[DFT-r2SCAN] ZrIrB in Pnma: density = 11.86 g/cc, signed distance to the hull of all other phases (positive above) = 159 meV per atom, E_coh = 7.16 eV/atom, electronic density of states at the Fermi level N(EF) = 0.38 per eV per atom
[DFT-r2SCAN] VCo2Pt2 in I4/mmm: formation energy per atom = -0.29 eV/atom
[DFT-r2SCAN] Y3CoNi2Ga3 in P-62m, non-spin-polarized: density = 6.83 g/cc, E_coh = 4.41 eV/atom, electronic density of states at the Fermi level N(EF) = 0.77 per eV per atom
[diffusion Monte Carlo on cohesion (with LDA's fixed nodes, against r2SCAN+rVV10)] (ClO2)ClO4 in P1: ΔE_coh (DMC − DFT) = -0.34 eV/atom